Compound  Space group  Case  Functional  Result
IrRhPt6  P-6m2  -1.2% biaxial strain in the (0001) plane  PBEsol  density of states within about 0.2 eV of the Fermi energy 1.715 states/eV per atom; strain energy per atom 6.467 meV/atom; mean biaxial stress (tension positive) -6.413 GPa
CuTlSe2  I-42d  -1.5% biaxial strain in the (110) plane  PET-OMAD-S (machine-learned potential)  strain energy per atom 3.119 meV/atom; mean biaxial stress (tension positive) -1.348 GPa